Computed values

Formula & Case & Theory & Remark & Aluminum 2p3/2 ionisation energy referred to the adsorbate-free surface's vacuum level after calibration against a single measured line [eV] \\
\hline
bare (0001) surface of α-Al2O3 & surface Al atom (bonded to 3 O, and to F of the adsorbate; 0.2 Å above the adsorbate-free surface's top heavy atom; one of 2 alike) beside intact adsorbed hexafluoroacetylacetone (enol), adsorbed at an areal density of 0.73/nm² & HSE06 ΔSCF on r²SCAN+rVV10 geometries & its lab check passed, but had no case like this; its calibration, in a metal, may not carry over; at best metastable, as a reacted form is lower; a bond of the surface opens & 78.97 \\